Measurements on CaGeO3 (I41/a) find a density of 4.44 g/cm³ (garnet). Calculations on CaGeO3 (space group I41/a) with hybrid DFT (HSE06) yield a computed minimum direct energy gap of 4.69 eV, a computed SOC-corrected band gap of 4.62 eV, a mass density of 4.39 g cm⁻³ and a signed distance to the hull of all other phases (positive above) of 12 meV per atom.